crystal	symmetry	system	functional	strain normal to the (11-20) plane [%]
GeSiC2	P3m1	+1.2% biaxial strain in the (11-20) plane	DFT (PBEsol)	-0.376